Computed values

Compound & Space group & Functional & Remark & Mixing energy relative to Y$_6$NiSi$_2$ and Y$_6$NiGe$_2$ in the P$\bar{6}$2m structure [meV atom⁻¹] \\
\hline
Y$_6$NiSiGe & P$\bar{6}$ & LAK & doubtful: it includes the strain energy of another functional's geometry & -0.810 \\